Simulation summary

GW (G₀W₀@r²SCAN) run on Al2GeSe (I-42d) finished: calculated VBM–CBM gap = 2.11 eV
r2SCAN meta-GGA run on Zr2AgAu (P4mm) finished: λ at the reflectance dip = 700 nm, minimum reflectance of the dip = 50 %
r2SCAN meta-GGA run on Ni5CuAl2 (I4/mmm) finished: shortest Ni–Al distance = 2.49 angstrom, shortest Ni–Cu distance = 2.49 angstrom, nearest-neighbour Ni–Ni distance = 2.49 angstrom
r²SCAN+U run on PbFeMo2O8 (C2/m) finished: magnitude of the Fe spin magnetic moment with spin-orbit coupling = 3.48 μB, total spin moment M_spin with spin–orbit coupling (SOC) = 4.00 μB per formula unit
r²SCAN+rVV10 run on Y5Te6 (C2/m) finished: imaginary part of the interband dielectric function at 0.5 eV = 14, imaginary part of the interband dielectric function at 0.75 eV = 13, imaginary part of the interband dielectric function at 1 eV = 4.6, imaginary part of the interband dielectric function at 1.25 eV = 2.1, imaginary part of the interband dielectric function at 1.5 eV = 1.3, imaginary part of the interband dielectric function at 2 eV = 1.1
r2SCAN meta-GGA run on RhZnAl2 (I-4m2) finished: Fermi-level DOS projected onto Rh 4d orbitals (per eV per Rh atom) = 0.32, Fermi-level DOS projected onto Zn 3d orbitals (per eV per Zn atom) = 0.014, Fermi-level DOS projected onto Al 3p orbitals (per eV per Al atom) = 0.26
r²SCAN+U run on Mn3Cr2Nb(PO4)6 (P1) finished: effective electron mass m*e (∥ [11−1]) = 3.9 mₑ, electron effective mass at 4° from [1−11] = 6.2 mₑ
r²SCAN + SOC run on C2H18MnN2O12S2 (P-1, No. 2) finished: MCA constant = 0.0092 MJ/m³, magnetocrystalline anisotropy (MCA) = 0.018 meV per magnetic atom, spin magnetisation = 0.19 T
r2SCAN meta-GGA run on IrMoTi3 (Cmcm, No. 63) finished: log-log slope of magnetic moment versus volume = 1.67, bulk modulus (K) = 177 GPa
r2SCAN meta-GGA run on AgPd9Zr2 (P4/mmm, No. 123) finished: volume = 15.9 Å3/atom
r2SCAN meta-GGA run on PtIrCoTa (Pmmm, No. 47) finished: volume = 14.3 Å3/atom
r2SCAN meta-GGA run on GaNdGe2O7 (P2_1/c, No. 14) finished: energy separation ΔE to the next valence band = 0.00 eV
r²SCAN+rVV10 run on CsHS3 (P2_1, No. 4) finished: abs(CQ) for H = 0.088 MHz, highest pure quadrupole resonance frequency of hydrogen = 0.069 MHz
r²SCAN+U run on Mn3Fe2NbP6O24 (P1, No. 1) finished: average Bader volume per Mn atom = 7.9 Å^3, average Bader volume per Fe atom = 11.8 Å^3, average Bader volume per Nb atom = 8.9 Å^3, average Bader volume per P atom = 2.8 Å^3, average Bader volume per O atom = 15.4 Å^3
HSE06 hybrid DFT run on Sr2PtP2 (C2/m) finished: calculated VBM–CBM gap = 0.00 eV
r²SCAN+U run on tavorite FeSO4F (P-1, No. 2) finished: heat of formation = -1.81 eV/atom
r2SCAN meta-GGA run on Ga2Ca3P4 (C2/c, No. 15) finished: average Bader volume per Ca atom = 14.2 Å^3, average Bader volume per Ga atom = 14.6 Å^3, average Bader volume per P atom = 32.2 Å^3
r2SCAN meta-GGA run on InPtDy (P-62m, No. 189) finished: shortest Pt–In distance = 2.76 angstrom, shortest Dy–Pt distance = 3.01 angstrom
r2SCAN meta-GGA run on ZnBiBaF7 (P2_1/c, No. 14) finished: barium 5p occupation number per atom = 6.0, Ba 5p-band center vs. VBM (occupied states) = -9.40 eV, bismuth 6s occupation number per atom = 1.9, Bi 6s-band center vs. VBM (occupied states) = -6.94 eV, bismuth 6p occupation number per atom = 1.0, Bi 6p-band center vs. VBM (occupied states) = -3.81 eV
r²SCAN+rVV10 run on In2ZnTeS3 (P1, No. 1) finished: elastic stiffness C11 = 52.7 GPa, elastic stiffness C12 = 35.2 GPa, elastic stiffness C13 = 32.0 GPa, elastic stiffness C22 = 55.5 GPa, elastic stiffness C23 = 32.0 GPa, elastic stiffness C33 = 58.2 GPa
r2SCAN meta-GGA run on Ti5NiSb2 (I4/mcm) finished: unscreened plasma frequency = 2.07 eV, root mean square (RMS) electron velocity on the Fermi surface = 1.73 ×10⁵ m/s, figure of merit ρ0λ = 22.5 ×10⁻¹⁶ Ω m², min. plasma freq. = 1.64 eV, maximum plasma energy ħω_p = 2.74 eV, resistivity–mean free path product along the best axis = 14.1 ×10⁻¹⁶ Ω m²
r2SCAN meta-GGA run on Ni6MnTa (P4/mmm, No. 123) finished: density of states at the Fermi level with spin-orbit coupling = 0.55 per eV per atom, cohesion energy calculated with SO coupling = 5.03 eV/atom
r²SCAN+U+rVV10 run on Mn2BiCl8 (P-1, No. 2) finished: calculated VBM–CBM gap = 0.08 eV
r2SCAN meta-GGA run on La4IrIn (F-43m) finished: heat of formation = -0.61 eV/atom